Compound & Space group & Functional & d_NN(Au–Zn) [angstrom] & d_NN(Au–Sn) [angstrom] & d_NN(La–Au) [angstrom] \\
\hline
La2Au4Zn3Sn & P-4m2 & r2SCAN & 2.51 & 2.72 & 3.40 \\